Relaxed structures from a DFT study of Al on Hf's site next to Ti on Hf's site in HfZrO4 (Pc); polar orthorhombic phase, Hf and Zr in alternate (001) planes

They can include metastable forms, forms that only their symmetry keeps from distorting, and reference structures, such as a clean host or a free molecule. Many lattices were held, and may come from another functional. Learned potentials proposed many of the starting structures, and made any amorphous part.

A supercell with the defect (1 Al, 22 Hf, 96 O, 1 Ti and 24 Zr atoms, net moment 1 μB), relaxed in HSE06:
144
Lattice="-5.2731 -10.1022 5.0861 -5.25 5.0511 -10.1482 5.2808 -5.0511 -10.1641" pbc="T T T"
Zr -0.112 -1.147 -17.814
O -1.388 0.178 -16.552
O -1.415 -4.87 -16.475
O -0.703 -2.193 -15.971
Hf -2.436 -6.213 -15.201
Hf 0.193 -3.852 -15.221
Hf -2.427 -1.174 -15.25
Al -4.832 -8.983 -14.981
O -3.81 -5.228 -13.951
O -1.17 -4.865 -13.954
O -3.806 -0.182 -13.971
O -1.174 0.181 -14.003
O -4.533 -7.938 -13.407
O -1.901 -7.219 -13.425
O -4.553 -2.872 -13.432
O 0.731 -2.848 -13.43
O -1.92 -2.18 -13.443
Zr -2.743 -8.896 -12.653
Zr -5.391 -6.257 -12.693
Zr -0.131 -6.217 -12.663
Zr -2.77 -3.856 -12.672
Zr 2.512 -3.868 -12.707
Zr -0.141 -1.166 -12.703
Zr -2.794 1.194 -12.7
O 3.675 -5.061 -11.576
O -4.024 -10.285 -11.404
O -1.391 -9.926 -11.376
O -4.055 -5.233 -11.399
O 1.151 -5.098 -11.4
O -1.441 -4.872 -11.393
O -4.049 -0.174 -11.408
O -1.441 0.18 -11.426
O -3.345 -7.895 -10.873
O -5.995 -7.274 -10.909
O -0.719 -7.251 -10.88
O -3.351 -2.842 -10.885
O -5.983 -2.206 -10.864
O -0.688 -2.194 -10.894
O -3.359 2.222 -10.904
O 2.092 -2.672 -10.836
Hf -5.06 -8.923 -10.15
Hf 2.835 -6.219 -10.158
Hf -2.45 -1.17 -10.157
Hf -2.432 -11.288 -10.135
Hf 0.194 -8.923 -10.144
Hf -2.446 -6.235 -10.129
Hf -5.084 -3.88 -10.137
Hf 0.16 -3.845 -10.109
Hf -5.079 1.171 -10.14
O 4.213 -4.844 -9.042
O -3.797 -10.277 -8.884
O -3.806 -5.218 -8.874
O 1.498 -5.191 -8.895
O -6.446 -4.883 -8.875
O -1.158 -4.883 -8.885
O -3.806 -0.177 -8.881
O -6.446 0.176 -8.869
O -1.172 0.161 -8.902
O -1.16 -9.919 -8.829
O -1.873 -12.303 -8.366
O -4.533 -7.919 -8.357
O 0.744 -7.893 -8.379
O -7.17 -7.243 -8.364
O -1.91 -2.209 -8.386
O -4.531 2.205 -8.371
O -1.917 -7.251 -8.347
O 3.368 -7.209 -8.35
O -4.554 -2.863 -8.348
O 0.727 -2.862 -8.348
O -7.198 -2.192 -8.319
Zr -0.122 -11.331 -7.614
Zr -2.773 -8.956 -7.558
Zr 2.491 -8.895 -7.603
Zr -5.415 -6.245 -7.605
Zr -0.144 -6.25 -7.602
Zr -8.1 -3.871 -7.559
Zr -2.791 -3.859 -7.589
Zr 2.524 -3.843 -7.65
Zr -5.427 -1.194 -7.588
Zr -0.165 -1.2 -7.609
Zr -2.784 1.189 -7.604
O -4.122 -10.22 -6.358
O -1.419 0.164 -6.354
O 1.181 -10.272 -6.328
O -4.06 -5.23 -6.318
O 1.223 -5.233 -6.342
O -6.715 -4.874 -6.313
O -1.419 -4.899 -6.33
O -4.067 -0.167 -6.323
O -1.503 -10.197 -6.25
O -9.4 -5.16 -6.244
O -0.756 -7.337 -5.854
O -0.409 -12.686 -5.838
O -3.353 -7.908 -5.79
O 1.902 -7.902 -5.802
O -5.996 -7.247 -5.809
O -3.377 -2.84 -5.814
O 1.919 -2.849 -5.837
O -6.029 -2.219 -5.792
O -0.739 -2.222 -5.844
O -3.344 2.199 -5.792
O -8.698 -2.825 -5.731
Hf -5.109 -8.914 -5.087
Hf -7.736 -6.224 -5.058
Hf -2.456 -6.231 -5.066
Hf 0.19 -3.868 -5.072
Hf -2.45 -1.177 -5.064
Hf 0.173 -8.942 -5.041
Hf -5.092 -3.872 -5.049
Ti -2.532 -11.256 -4.943
O -3.792 -10.32 -3.868
O -1.179 0.183 -3.851
O -1.199 -9.926 -3.798
O -9.042 -5.181 -3.788
O -3.813 -5.229 -3.799
O -6.436 -4.88 -3.782
O -1.177 -4.897 -3.818
O -3.818 -0.18 -3.797
O -1.933 -12.241 -3.365
O -4.553 -7.95 -3.276
O -7.183 -7.241 -3.281
O -1.919 -7.244 -3.288
O -4.561 -2.855 -3.279
O 0.707 -2.855 -3.3
O -1.911 -2.219 -3.333
Zr -2.767 -8.924 -2.542
Zr -5.406 -6.254 -2.521
Zr -0.157 -6.237 -2.525
Zr -2.779 -3.852 -2.527
Zr -0.169 -1.151 -2.484
O -4.051 -10.29 -1.276
O -1.435 -4.891 -1.252
O -1.425 -9.931 -1.249
O -4.056 -5.229 -1.236
O -3.352 -7.902 -0.758
O -3.389 -2.814 -0.758
O -5.994 -7.267 -0.739
O -0.743 -2.251 -0.735
Hf -2.457 -11.281 0.012
Hf -5.082 -8.933 -0.013
Hf -2.467 -6.244 0.021
O -3.829 -10.281 1.29
O -3.827 -5.219 1.287
O -4.529 -7.892 1.725
